Computed values

Compound & Symmetry & Case & Functional & Remark & Result \\
\hline
Yb2Si2O7 (ytterbium disilicate) & - & (110)-oriented film, thickness ≈ 11 Å, Se substituted for the outermost O & DFT-HSE06 & 4f levels left out & computed smallest direct gap 4.826 eV \\
Zr4C2NO & Cmmm & - & BEEF-vdW & - & elastic Debye temperature 654.1 K \\
Au1 Ca2 Ge4 Ni3 & P-4m2, No. 115 & neutral Au_Ni center (5-fold site), calculated in a cell of 30 atoms & r2SCAN+rVV10 & - & density of states within about 0.4 eV of the Fermi level 0.460 states/eV per atom \\
Ca2N (dicalcium nitride) & R-3m, No. 166 & O_N center, 1 out of 16 & DFT-r2SCAN & - & lattice constant a 3.582 Å; lattice constant c 19.19 Å; mean distance from the doped site to its 6 nearest neighbours 2.446 Å; change in volume per atom -1.135 % \\
La6Pt4CuAuIn6 & P-62m & - & WC & doubtful: it includes the strain energy of another functional's geometry & energy of formation -0.8 eV per atom \\
Cd5Pb3S2Se2Te4 & Fmmm & - & DFT-r2SCAN & - & energy of formation -0.5 eV per atom \\
Al2 Co1 Ni2 Pt1 & P4mm, No. 99 & Ru_Co center, 1 out of 4 & r2SCAN+rVV10 & doubtful: it includes the strain energy of another functional's geometry & substitution energy 0.2 eV \\
Ga6TeSe5 & P3m1 & neutral Se vacancy (site 3 of 5), 36-atom cell & HSE06+D3(BJ) & - & computed widest gap near the Fermi level 0.644 eV; computed gap between filled and empty levels 0.644 eV \\
Ba2 In1 Pt4 Sn1 & P-3m1, No. 164 & - & DFT-PBEsol & without LO-TO splitting & top optical phonon 194 cm⁻¹ \\
In1 Pd2 Pu2 & P4/mbm, No. 127 & (101) surface, 6.9 Å thick layer & SOGGA & not the ground state & work function 3.2 eV \\
Ag1 O1 Se1 Y1 & R-3m, No. 166 & (11-20) surface, 5.9 Å thick layer & HISS & doubtful: the cells may differ in a second way, such as a distortion that only some of them made, so their differences needn't come from the stated change & ionization potential 5.6 eV \\
Be2 P2 Sr1 & I4/mmm, No. 139 & neutral P_Be center, calculated in a cell of 25 atoms & AK13 & - & computed widest gap near the Fermi level 0.621 eV; computed gap between filled and empty levels 0.000 eV \\
Li2SnF6 (lithium hexafluorostannate) & P321, No. 150 & - & G0W0+BSE & - & binding energy of the lowest direct exciton 2.655 eV; energy of the lowest bright exciton 8.225 eV; refractive index at 589 nm with excitons 1.420 \\
Rb2LiAs & Cmcm & (010) surface, 12.3 Å film & DFT-r2SCAN & doubtful & work function 2.5 eV \\
EuOF (europium oxyfluoride) & R-3m, No. 166 & (0001) surface, 6.4 Å thick layer & PBEsol+SOC & - & surface energy 1.0 J/m² \\
CaCu5-type YCo5 & - & Cu_Co center (6-fold site), dopant: Cu, 3.33% & DFT-PBEsol & - & lattice constant a 4.833 Å; lattice constant c 3.896 Å; mean distance from the doped site to its 6 nearest neighbours 2.412 Å; change in volume per atom 0.213 % \\
Cd1 Cl6 Rb2 Sn1 & R-3, No. 148 & - & r2SCAN+rVV10 & - & energy of formation -1.7 eV per atom \\
Ag1 Cs2 Nb1 S4 & Fddd, No. 70 & - & DFT-HSE06 & - & computed band gap 3.3 eV \\
Pd5 Pt1 & C2/m, No. 12 & - & DFT-PBEsol & - & elastic Debye temperature 284.8 K \\
Al3 As2 In1 N2 & P3m1, No. 156 & (11-20) surface, 3.6 Å thick layer & DFT-PBEsol & - & ionization potential 5.6 eV \\
Nb3WC4 & R-3m & - & DFT-PBEsol & - & energy of formation -0.4 eV per atom \\
ZrTaO4 & P-1 & - & BEEF-vdW & - & density of states within about 0.4 eV of the Fermi level 0.487 states/eV per atom \\
Mg1 Ni1 Sc1 & - & (001)-oriented film, ~8 Å thick, indexed on the ordered crystal's axes, outermost Mg replaced by Zn & DFT (LDA) & - & work function 3.8 eV \\
Hg1 Se2 Tl2 & Pbam, No. 55 & (010) surface, 11.4 Å thick layer & r2SCAN+rVV10 & - & electron affinity 4.3 eV \\